non-crystalline InGaZnO$_{4}$ formed by cooling at 270 kelvin per picosecond, Ga atom (bonded to 4 O; 2.48 Å from the defect) at an O vacancy (charge +2; the missing O was bonded to 1 In, 1 Ga and 1 Zn; nearest metals Zn at 2.0 Å, In at 2.3 Å, Ga at 2.5 Å, Zn at 3.1 Å and In at 3.3 Å) by HSE06 on r2SCAN geometries (remark: such values missed their lab check; a learned potential made the glass) => ⁷¹Ga quadrupolar coupling constant C_Q -22.8 MHz